We ran r²SCAN on Li2TaNbO6 (No. 25) and found that its theoretical band gap is 3.02 eV.
We ran r²SCAN on CdSnCuO3 (No. 99) (remark: doubtful: it includes the strain energy of another functional's geometry) and found that its formation energy per atom is -1.00 eV atom⁻¹.